orthorhombic Ni$_2$PtRu$_3$W$_2$ (Fmmm, no. 69) / optB86b-vdW / D(E) averaged from about 0.4 eV below to about 0.4 eV above E$_F$: 0.803 states/eV per atom
CsCl-type ZnSc / DFT (r2SCAN) / D(E) averaged from about 0.4 eV below to about 0.4 eV above E$_F$: 0.738 states/eV per atom / maximum zone-centre phonon frequency ω$_{max}$ of the modelled cell: 220.2 cm⁻¹
monoclinic ordered Ti$_2$Mo$_{0.5}$W$_{0.5}$Al$_3$ (C2/m, no. 12) / HISS / D(E) averaged from about 0.4 eV below to about 0.4 eV above E$_F$: 0.445 states/eV per atom / VRH shear modulus G: 72.25 GPa / aggregate Young's modulus Y (VRH): 186.0 GPa / maximum zone-centre phonon frequency ω$_{max}$ of the modelled cell: 362.4 cm⁻¹ / energy relative to the composition-weighted average of Ti$_2$MoAl$_3$ and Ti$_2$WAl$_3$ in their Cmmm forms: -0.156 meV atom⁻¹ / Poisson's ratio (Voigt–Reuss–Hill average): 0.287
Sn3PbGe8 (Cm) / DFT-PBEsol / D(E) averaged from about 0.4 eV below to about 0.4 eV above E$_F$: 0.149 states/eV per atom / VRH shear modulus G: 30.16 GPa / aggregate Young's modulus Y (VRH): 76.16 GPa / maximum zone-centre phonon frequency ω$_{max}$ of the modelled cell: 269.2 cm⁻¹ / energy relative to the composition-weighted average of SnGe$_2$ and PbGe$_2$ in their Imma forms: 6.633 meV atom⁻¹ / Poisson's ratio (Voigt–Reuss–Hill average): 0.263
orthorhombic TiAl$_3$ (titanium trialuminide) (Fmmm, no. 69) / r2SCAN+rVV10 / D(E) averaged from about 0.4 eV below to about 0.4 eV above E$_F$: 0.428 states/eV per atom
monoclinic AuTa$_5$ (P2/m, no. 10) / BEEF-vdW / D(E) averaged from about 0.4 eV below to about 0.4 eV above E$_F$: 0.981 states/eV per atom
tetragonal Sc$_2$InYTe$_2$ (P4mm, no. 99) / TM / D(E) averaged from about 0.4 eV below to about 0.4 eV above E$_F$: 0.876 states/eV per atom
monoclinic In$_6$S$_2$Se$_2$Te$_5$ (C2/m, no. 12) / rVV10 / D(E) averaged from about 0.4 eV below to about 0.4 eV above E$_F$: 0.282 states/eV per atom
tetragonal ordered CdSe$_{0.8}$Te$_{0.2}$ (I4/m, no. 87) / DFT-PBEsol / D(E) averaged from about 0.4 eV below to about 0.4 eV above E$_F$: 0.344 states/eV per atom / maximum zone-centre phonon frequency ω$_{max}$ of the modelled cell: 157.4 cm⁻¹
tetragonal ordered Ru$_3$ZnSi$_{1.5}$Ge$_{0.5}$ (I4mm, no. 107) / vdW-DF-cx / D(E) averaged from about 0.4 eV below to about 0.4 eV above E$_F$: 0.596 states/eV per atom
Ni5AuSn6 (R-3), -2.25% biaxial strain in the (0001) plane, other dimensions held / r2SCAN+SOC / D(E) averaged from about 0.4 eV below to about 0.4 eV above E$_F$: 0.435 states/eV per atom
monoclinic WNb$_2$CN$_2$ (Pm, no. 6) / TM / D(E) averaged from about 0.4 eV below to about 0.4 eV above E$_F$: 0.178 states/eV per atom
monoclinic Al$_6$Zn$_3$ZrHf$_2$ (C2/m, no. 12) / DFT (r2SCAN) / D(E) averaged from about 0.4 eV below to about 0.4 eV above E$_F$: 0.250 states/eV per atom / maximum zone-centre phonon frequency ω$_{max}$ of the modelled cell: 355.3 cm⁻¹ / energy relative to the composition-weighted average of HfZnAl$_2$ and ZrZnAl$_2$ in their P4/mmm forms: 0.086 meV atom⁻¹
tetragonal Ga$_4$Ta$_4$Sc$_3$Hf (I4mm, no. 107), uniaxial [100] strain of -3% / r2SCAN+D3(BJ)-ATM / D(E) averaged from about 0.4 eV below to about 0.4 eV above E$_F$: 0.660 states/eV per atom / σ (uniaxial, tension positive): -8.555 GPa
1T-niobium disulfide / rVV10 / D(E) averaged from about 0.4 eV below to about 0.4 eV above E$_F$: 0.558 states/eV per atom / maximum zone-centre phonon frequency ω$_{max}$ of the modelled cell: 376.2 cm⁻¹
tetragonal ZnSc$_2$Mg$_2$ (I4/mmm, no. 139) / SCAN+rVV10 / D(E) averaged from about 0.4 eV below to about 0.4 eV above E$_F$: 0.801 states/eV per atom